DFT results

Ca3Ag2Zn in P4/mmm, (101) surface, 13.8 Å slab by GGA-PBEsol -> density of states within about 0.2 eV of the Fermi level 0.656 states/eV per atom
Mg4Rh2Ag3 in P-3m1 by LDA -> density of states within about 0.2 eV of the Fermi level 0.318 states/eV per atom
AgCrTiS4 in I212121 by HSEsol -> calculated widest gap near the Fermi level 0.565 eV, calculated gap between filled and empty levels 0.565 eV, largest spin moment on one atom 2.916 μB
Ti2RuZn in P4/mmm, Al substituting for Zn, 1 in 8 by PET-OMat-S (machine-learned potential) -> substitution energy -0.25 eV
Ba2SnBi2 in P4/mbm, (100) surface, 21.0 Å slab by HSE -> work function 2.98 eV
V2Fe3S4 in Cm by GGA-PBEsol -> net moment 0.40 μB per atom
La3Mo2WN6 in C2/m by LAK (remark: doubtful: it includes the strain energy of another functional's geometry) -> energy of formation -1.13 eV per atom
Mo12PtSi3 in Pmmm by MGGAC -> density of states within about 0.4 eV of the Fermi level 0.499 states/eV per atom
InTaOBr4 in C2, 2D form, layer count 2 by HSE -> electron affinity 4.96 eV
LiBaBi in P63/mmc, neutral Li vacancy, 24-atom host supercell by TPSSh (remark: doubtful) -> net spin moment of the cell 0.250 μB, largest spin moment on one atom 0.032 μB
Ti2AlSn in P4/mmm, neutral Al-on-Sn antisite, 32-atom cell by r²SCAN -> density of states within about 0.4 eV of the Fermi level 0.689 states/eV per atom
NiAs-type SnCu in P63/mmc, Ag substituting for Sn, 1 in 16 by LDA -> density of states within about 0.4 eV of the Fermi level 0.327 states/eV per atom
AuAg2Sn in I-4m2 by GGA-PBEsol -> elastic constant C13 105.4 GPa, elastic constant C33 130.4 GPa, elastic constant C44 34.95 GPa, Poisson's ratio (Hill average) 0.408, longitudinal speed of sound in a polycrystal 3.355 km/s, transverse speed of sound in a polycrystal 1.320 km/s
Bi4O4TeS in Cmmm by GGA-PBEsol -> volume 18.7 Å³ per atom
Rh8Ni in I4/mmm, (110) surface, 22.5 Å slab by r2SCAN+rVV10 -> work function 5.21 eV
MgCu2SiSSe3 in Cm, Cl atom occupying a S lattice site, on 1 of 4 sublattice sites by HSE -> calculated widest gap near the Fermi level 1.175 eV, calculated gap between filled and empty levels 1.175 eV, net spin moment of the cell 1 μB, largest spin moment on one atom 0.249 μB